Calculated properties

Q: What does HSE06 hybrid DFT give for S on N's site next to a vacancy of B in BN in F-43m (charge +1, spin 1/2, about Cs symmetry, nucleus: B with 4 N at 1.55 to 1.58 Å, 1.55 Å from the atom with the most spin, mean of 2 alike) (remark: may be spin-contaminated)?
A: The ¹¹B quadrupolar coupling constant CQ is 0.32 MHz, the η is 0.11, the local spin population from Voronoi analysis is -0.003 electrons, the atomic s spin population ρs (PAW sphere) is -0.004 electrons and the p-orbital spin population in the atom's PAW sphere is -0.010 electrons.